Calculated properties

According to GAM, LaGaWO6 (P312) (remark: doubtful) has a hole mass (harmonic mean over directions) of 2.402 m_e.
According to LDA, Mn5Ni (Amm2) (+3% [010] uniaxial strain) has a density of states within about 0.2 eV of the Fermi level of 1.316 states/eV per atom.
At the r2SCAN+D3(BJ) level, PdNb2Se6 (C2/m) shows a shortest distance from Nb to its first shell of neighbours of 2.577 Å and a longest distance from Nb to its first shell of neighbours of 2.641 Å.
At the HSE06 level, Mg2VO3 (Immm) (uniaxial strain ∥ [010]: +2%, transverse dimensions constant) shows a net magnetic moment of 0.00 μB per atom.
According to MACE-MPA-0 (machine-learned potential), Sr2SnGeO6 (C2/m) has a volume of 12.5 Å³ per atom.
According to HSE06+D3(BJ), NbW2S8 (P-3m1) has a density of states within about 0.4 eV of the Fermi level of 0.246 states/eV per atom.
At the PET-OMat-S (machine-learned potential) level, SnSi4Ge4C (Cm) (biaxial ε∥ = +0.75%, (100) plane) shows an energy relative to the unstrained cell of 1.119 meV/atom and a mean in-plane stress, positive in tension of 1.163 GPa.
According to r2SCAN, ScFeSb (P6_3mc) (spin-polarized, FM) has a calculated band gap of 0.00 eV.
At the PBEsol level, Mo3Pt5 (P4/mmm) (remark: without LO-TO splitting) shows a highest zone-center phonon frequency of 249 cm⁻¹.
At the SevenNet-l3i5 (machine-learned potential) level, Mn2IrCo2NiAl2 (Imma) shows a formation energy of -0.38 eV per atom.
According to PBEsol+DMFT, HfZrMn3Ge4 (Fmm2) has a largest lasting moment of a d shell in the paramagnet of 2.128 μB and a largest instantaneous moment of a d shell of 2.712 μB.
At the MS0 level, Co2O (Pnnm) (remark: doubtful: the cell isn't fully relaxed) shows a net magnetic moment of 1.40 μB per atom.
According to PET-OMat-S (machine-learned potential), Nd2FeCoO6 (P4/mmm) has a shear modulus (Hill average) of 95.39 GPa, a Young's modulus (Hill average) of 236.3 GPa, an elastic constant C11 of 294.0 GPa, an elastic constant C12 of 68.36 GPa, an elastic constant C13 of 82.80 GPa and an elastic constant C33 of 301.2 GPa.
According to AM05, PbAl2ZrO6 (P4/mmm) (remark: doubtful) has a hole mass (harmonic mean over directions) of 0.462 m_e.
At the PBEsol level, MnFeGe2 (Cmmm) shows a volume of 11.8 Å³ per atom.
According to HSE06, Cd6S2SeTe3 (P3m1) has a calculated band gap of 0.96 eV.